Simulation summary

MgIn2GeN4 (#121)
functional: r2SCAN
density ρ: 5.84 g/cm^3
energy relative to the most stable decomposition products: 40 meV per atom
atomization energy per atom: 4.06 eV atom⁻¹